At the vdW-DF-C09 level, Lu4Sc2RhO12 (P1) shows a net magnetization of 0.16 μ_B/atom. According to rev-vdW-DF2, Ge2MnSe4 (C2/m) (spins parallel) has a net magnetization of 0.38 μ_B/atom. According to GGA-PBEsol, TiBi2FeO6 (R-3) (-3% biaxial strain in the (0001) plane) has a net magnetization of 0.40 μ_B/atom. At the AM05 level, CoNi5 (P4/mmm) shows a net magnetization of 0.78 μ_B/atom. According to WC, Ca3Fe2O5F2 (I4/mmm) has a net magnetization of 0.64 μ_B/atom. According to HISS, Fe2PtB2 (P4/mbm) has a net magnetization of 1.16 μ_B/atom. According to r2SCAN meta-GGA, Ti6CrMn5 (Cmmm) (remark: doubtful) has a net magnetization of 0.57 μ_B/atom. At the HSE03 level, Sc3Cu4 (I4/mmm) shows a net magnetization of 0.14 μ_B/atom. According to r2SCAN meta-GGA, TiMnTe8 (P422) has a net magnetization of 0.36 μ_B/atom. According to GGA-PBEsol, Hf5FeZn4 (P4/mmm) has a net magnetization of 0.05 μ_B/atom. According to r2SCAN meta-GGA, KIn2TiCl6 (R3) (-1% uniaxial strain along [1-100]) has a net magnetization of 0.10 μ_B/atom. At the DFT-LDA level, Zr2Ti2CrN5 (Cm) (spins parallel) shows a net magnetization of 0.20 μ_B/atom. At the TASK level, PuRh2Si2 (I4/mmm) (remark: not the ground state) shows a net magnetization of 1.15 μ_B/atom. According to GGA-PBEsol, CrPb4S2Te3 (I4mm) has a net magnetization of 0.39 μ_B/atom. According to r2SCAN meta-GGA, MnReB8 (P2/m) has a net magnetization of 0.08 μ_B/atom. At the WC level, CrFe2Ni9 (P4/mmm) shows a net magnetization of 1.00 μ_B/atom. According to WC, CoNiSn (F-43m) (remark: not the ground state) has a net magnetization of 0.52 μ_B/atom. At the r²SCAN+SOC level, TaMnIr2 (P4/mmm) (spins parallel) (remark: doubtful) shows a net magnetization of 0.61 μ_B/atom. According to DFT-LDA, Mn4RhPt (F-43m) (remark: not the ground state) has a net magnetization of 0.55 μ_B/atom. According to r2SCAN meta-GGA, PdNi7 (P-6m2) has a net magnetization of 0.69 μ_B/atom. According to DFT-LDA, Mn3Co3Ni2 (Immm) has a net magnetization of 1.47 μ_B/atom. At the B1WC level, Ag2AlFeCl6I2 (P1) (spins ferromagnetic) shows a net magnetization of 0.42 μ_B/atom. According to r2SCAN meta-GGA, GaMnIr2 (P4/mmm) has a net magnetization of 1.03 μ_B/atom. At the LDA+U level, KMnVF6 (P312) (-3% biaxial strain in the (0001) plane, other dimensions held) shows a net magnetization of 0.78 μ_B/atom.